DFT results

amorphous In-Ga-Zn-O (In:Ga:Zn = 3:1:2), Ga atom (bonded to 4 O at 1.80 to 1.95 Å), defect-free, quenched sample 7 | r²SCAN with semicore states (remark: such values missed their lab check; a learned potential made the glass) | gallium-71 quadrupolar coupling C_Q: 24.7 MHz
first transition state in the aqueous cleavage of the Si-O bond of Si(OSiH3)2(CH3)-OSiH3 (a cluster model of a low-k organosilicate) by H2SO4, 3 further explicit waters, etchant at 1 mol/L, its parts already together, associative path; at this point: Si-O forms and H transfer | ωB97M-V/SMD//B3LYP-D4 | Si-O Wiberg bond order (bond to the leaving group): 0.47 | intrinsic atomic orbital (IAO) charge on the Si center: 1.78 e | leaving O atom charge (IAO): -0.87 e | Wiberg bond index of the forming Si–O bond: 0.24
tetragonal GeO2, Sb incorporated on the Ge sublattice, charge +1 | r2SCAN | minimum principal value of the onsite force-constant tensor Φ_ii of the antimony atom: 34.6 eV/Å² | intermediate principal value of the onsite force-constant tensor Φ_ii of the antimony atom: 40.2 eV/Å² | maximum principal value of the onsite force-constant tensor Φ_ii of the antimony atom: 56.0 eV/Å²
HCl-mediated splitting of the Al–O bond in the Al(OH)2(H2O)-OSi(OH)3 cluster model of aluminum silicate in aqueous media, 3 further explicit waters, etchant at 1 mol/L, its parts already together, a path on which the metal first binds the new group | B3LYP-D4/C-PCM (remark: this method missed its lab check; the metal has fewer neighbors than in many solids, so may react far more easily than its film; the metal may hold too few waters; ωB97M-V's barriers on metals are below measured ones; forms with a further bridge, which can be much lower, were left out) | ΔG at 25 °C from the lower to the upper of the two points defining the ωB97M-V barrier: 55.0 kJ mol⁻¹
amorphous SiO2 with 4.1 OH per nm², reaction O-[C6H15Si]* + MoO2Cl2 → O-MoOCl2(O[C6H15Si])* at a full inhibitor layer of butyl(dimethylamino)dimethylsilane (bound by SiMe2(nBu)(NMe2) + H* → SiC6H15* + C2H7N; 2.1 per nm²), 1.45 nm² cell | optB88-vdW//r²SCAN+rVV10 (remark: not checked against measurements; one patch of a glass that a learned potential made; the slab has a lower form) | apparent activation energy relative to the separated reactants: 1.27 eV | transition-state energy relative to the adsorbed state: 1.95 eV | adsorbed-product state energy with respect to the isolated reactants: -0.57 eV
O(2×1)/Mo(110) with threefold-hollow adsorption at θ_O = 0.5, N atom (in C3H3N2; bonded to H and 2 C) of reacted imidazole (split into C3H3N2 (on Mo) and H (on Mo)), coverage 0.89 per nm² | r²SCAN ΔSCF on r²SCAN+rVV10 geometries (remark: not checked against measurements; other products may be lower) | core-level N 1s binding-energy shift (relative to N bonded to H and 2 C in gaseous imidazole, after adding the adsorbate-free surface's work function): -1.49 eV | initial-state part of the N 1s shift (relative to N bonded to H and 2 C in gaseous imidazole, after adding the adsorbate-free surface's work function): 1.20 eV | final-state (screening) part of the N 1s shift (relative to N bonded to H and 2 C in gaseous imidazole, after adding the adsorbate-free surface's work function): -2.69 eV
gaseous InCl2(NHtBu)⁻, doublet, anion of: (tert-butylamido)dichloroindium | ωB97X-D3(BJ) | E_ZPE: 3.791 eV
Σ59 (7-13)[11-2] symmetric tilt grain boundary in diamond-cubic C | r2SCAN (remark: from thin grains and few k-points, so it can be tenths of an eV off) | energy of the highest occupied state relative to the bulk valence-band top: -0.32 eV | lowest empty level relative to the bulk CBM: -0.04 eV
gas-phase ion-pair formation e⁻ + Ru(allyl)2(cod) → Ru(allyl)2⁻ + cod⁺ + e⁻, cod: 1,5-cyclooctadiene | ωB97M-V//ωB97X-D3(BJ) (remark: not checked against measurements) | 0 K thermochemical threshold energy: 9.74 eV
bare Ge(100), with buckled dimers (p(2×2)), O atom (in ClMoO2; bonded to Mo, and to Ge of the surface) of the adsorbed product of the step MoO2Cl2 → MoO2Cl* + Cl*, coverage 0.78 per nm² | r²SCAN on r²SCAN+rVV10 geometries (remark: the product may have lower forms) | ground-state QTAIM charge of O: -1.06 e
gas-phase conversion of ZnCl2 to Zn(SiH3)Cl via silylation by SiH4 with release of HCl | PW6B95-D3(BJ)//ωB97X-D3(BJ) (remark: not checked against measurements) | ΔH‡(298 K) relative to separated reactants on the singlet surface: 147.5 kJ mol⁻¹
perovskite SrTiO3 with 1 La for Sr and 1 Al for Ti in 4 formula units, lowest arrangement found, (111) film at +2% biaxial strain, space group P1, pseudocubic axes a ≤ b ≤ c | LDA (remark: not checked against measurements; for one orientation of the dopants) | unit cell parameter a: 3.853 Å | cell parameter along the b axis: 3.855 Å | unit-cell edge length c: 3.870 Å | V/Z: 57.45 Å3 | average inter-octahedral bond angle at the shared anions: 168.3 deg | largest departure of a unit-cell angle from 90°: 1.4 deg
reduced-density amorphous InGaZnO4 (ρ = 5.24 g cm⁻³), In atom (bonded to 5 O; 2.87 Å from the defect) at interstitial H (charge -1; as a hydroxyl; nearest metals Zn at 2.4 Å, In at 2.7 Å, Zn at 2.8 Å, In at 2.9 Å and In at 2.9 Å) | LAK on r²SCAN geometries (remark: such values missed their lab check, which had only other elements; a learned potential made the glass; it may ionize in a larger cell; metals trap two of the electrons, and in HSE06 such forms are almost never as stable as charge +1) | indium-115 quadrupolar coupling C_Q: -248 MHz
TiCl + H⁺ dissociation channel of isolated TiHCl⁺ | ωB97M-V//ωB97X-D3(BJ) (remark: not checked against measurements) | D(0 K): 8.48 eV
anatase TiO2, (001) film at +0.5% biaxial strain, space group I41/amd | HSE06 on r²SCAN+rVV10 geometries (remark: not checked against measurements) | calculated band gap: 3.64 eV
TaPbS2 (P6_3/mmc), r2SCAN structure | LAK | average Fermi velocity: 9.40 ×10⁵ m/s
solid ZrF4 (C2/c), etch reaction ZrF4(s) + 4 HCl(g) → ZrCl4(g) + 4 HF(g) | HSE06-D3(BJ)//r²SCAN+rVV10 (remark: only r2SCAN+rVV10 has a lab check's verdict) | ΔE_overall per atom removed: 2.84 eV
O atom elimination from TaO(OH)2 upon gas-phase electron capture to leave the Ta(OH)2⁻ anion | ωB97M-V//ωB97X-D3(BJ) (remark: not checked against measurements) | 0 K thermochemical threshold energy: 7.27 eV
Al(CH3)2Cl adsorbed on Al/Ni-terminated NiAl(110) | rev-vdW-DF2 (remark: this method missed its lab check) | surface binding energy of the adsorbate, E_b (negative if bound): -1.16 eV | reaction energy to form it from solid aluminum and gaseous CH4, HCl and H2: -1.01 eV
MoAl5 (R-3c), Mo antisite on the Al site, site of multiplicity 12 and symmetry 3. | RPBE + dilute-defect thermodynamics with r²SCAN vibrations (remark: not checked against measurements) | log10 c_eq (per lattice site) at 400 °C, stoichiometric composition: -15.0 | lg c_d at thermal equilibrium, 400 °C, +0.2 at.% Al off stoichiometry, c_d per lattice site: -18.5 | lg c_d at thermal equilibrium, 400 °C, +0.2 at.% Mo off stoichiometry, c_d per lattice site: -3.2
Ru(0001) slab with an ordered (2×2) overlayer of O adatoms in threefold hcp positions (¼ monolayer), O atom (in CO; bonded to C) of reacted W(CO)6 (split into C5O5W (on Ru) and CO (on Ru)), coverage 0.99 per nm² | r²SCAN on r²SCAN+rVV10 geometries (remark: other products may be lower) | ground-state QTAIM charge of O: -1.14 e | QTAIM charge of O in the presence of the core hole, including the hole's charge: -0.72 e | Bader electrons gained by the adsorbate upon core-hole creation (overestimates the charge transfer): 0.98
gas-phase dissociative ionization e⁻ + AlMe3(NCMe) → AlMe2(NCMe)⁺ + CH3 + 2 e⁻, NCMe: acetonitrile | r²SCAN-D4//ωB97X-D3(BJ) (remark: not checked against measurements) | 0 K thermochemical threshold energy: 8.00 eV
dication [Ru(C7H5O2)(H2O)5]²⁺ in water, octahedral, doublet, ligand bound by 1 carboxyl O; ligand, in any protonation state: benzoate | B3LYP-D4/C-PCM with 12 explicit outer waters | mean Ru–O_carboxyl distance: 2.013 Å | Ru–water bond distance (avg.): 2.064 Å | total number of HBs donated to the outer solvating waters: 9 | total number of HBs accepted from the outer solvating waters: 3
beta-Si3N4 (P63/m), C on Si's site, charge +1, Cs symmetry, local vibrational mode: the 2nd highest of 2 | r2SCAN | kinetic energy distribution (KED) fraction for the C atom in the defect: 0.60 | fraction of the mode's kinetic energy on an N atom 1.41 Å from the defect's C (larger fraction of 2 such atoms): 0.10 | proportion of the vibrational mode's kinetic energy carried by an N neighbour 1.41 Å away from the C of the defect (lesser share of 2 such neighbours): 0.10 | normalized kinetic energy distribution (KED) weight in the mode for a neighboring N atom 1.38 Å away from the defect's C: 0.04 | angle between the c axis and the displacement of the defect C atom: 2 deg
clean (110)-oriented RuAl surface, Si atom (in C4H12N2Si; bonded to 2 N, and to 2 Ru and Al of the surface) of reacted SiH2(NMe2)2 (split into C4H12N2Si (on Al and Ru) and 2 × H (on Ru)), coverage 1.00 per nm² | RPBE ΔSCF on r²SCAN+rVV10 geometries (remark: not checked against measurements; other products may be lower) | core-level Si 2p3/2 binding-energy shift (relative to Si bonded to 2 H and 2 N in gaseous SiH2(NMe2)2, after adding the adsorbate-free surface's work function): -1.63 eV
gaseous Nb(NMe2)3⁻, quartet, anion of: tris(dimethylamido)niobium | ωB97X-D3(BJ) (remark: a ground state's spin is unsure) | Nb Hirshfeld charge: 0.39 e | Hirshfeld charge on each NMe2 ligand: -0.46 e | Hirshfeld spin population on the Nb atom: 2.51 | spin population on each dimethylamido group from Hirshfeld partitioning: 0.16
ScAu2In (Fm-3m), r2SCAN structure | r2SCAN | ballistic-limit conductance per cross-sectional area, current crossing the (001) plane: 0.653 ×10¹⁵ S/m² | ballistic-limit conductance per cross-sectional area, current crossing the (110) plane: 0.661 ×10¹⁵ S/m² | ballistic-limit conductance per cross-sectional area, current crossing the (111) plane: 0.705 ×10¹⁵ S/m²
amorphous In-Ga-Zn-O (In:Ga:Zn = 2:2:1), Zn atom (neighbours O at 1.98, 1.99, 2.01, 2.06 and 2.27 Å; nearest metal Ga at 2.72 Å), defect-free, quenched sample 4 | HSE06 ΔSCF on r²SCAN geometries (remark: not checked against measurements; a learned potential made the glass) | core-electron binding energy shift ΔCEBE of Zn 2p from the Zn mean in the defect-free film: -0.30 eV
gas-phase dissociation SiEtCl3 → SiCl3 + C2H5 | B2GP-PLYP-D3(BJ)//ωB97X-D3(BJ) (remark: not checked against measurements) | energy required to break the bond at T = 0 K: 3.80 eV
silicon (100)-(2×1) with a single hydrogen on each dimer atom, etch step (*Si)2(*SiH)GeH + F2(g) → (*Si)(*SiH)GeHF + *SiF (F2 breaking the Ge-Si back bond; Ge in place of the reacting Si atom), 1.18 nm² cell | rev-vdW-DF2//r²SCAN+rVV10 (remark: not checked against measurements) | ΔE_rxn (separated reactants → product): -5.79 eV
fragmentation of surface-bound CCHCHCHC into surface-bound CHCHCHC and a carbon adatom on the silicon-terminated (021) face of C49 TiSi2 (axes chosen so that a < c < b) | rev-vdW-DF2 | breaking C–C bond length in the transition state: 2.16 Å | absolute value of the transition-state imaginary frequency, frozen slab: 233 cm^-1 | total net Bader charge of the adsorbed species in the TS geometry: -4.06 e | ZPE difference between transition state and initial state: -0.03 eV
surface reaction CHCHCHCHCHCHO_ads → CHCHCHCHCHCO_ads + H_ads on single-crystal Rh(111) | RPBE//rev-vdW-DF2 (remark: not checked against measurements) | reaction energy for separately adsorbed reactants and products: -0.37 eV